First-principles data

- Mg2TiSiN4 (No. 31), neutral copper interstitial defect (Cu_i), 32-atom cell, from the pure elements: HSE (remark: doubtful: it includes the strain energy of another functional's geometry) defect formation energy 4.98 eV
- Pd4AuIn (No. 12), (100) slab, 4.2 Å film: r²SCAN surface energy 1.61 J/m²
- TaNb2MoGe8 (No. 6), neutral germanium vacancy (V_Ge) (site 6 of 8), 24-atom cell: GGA-PBEsol density of states within about 0.4 eV of the Fermi level 0.547 states/eV per atom
- Cd3HgO4 (No. 31), (110) slab, 9.6 Å film: r²SCAN mean distance to the nearest neighbour 2.122 Å, distance between the film's outermost nuclei 8.919 Å, shortest distance between two atoms 2.005 Å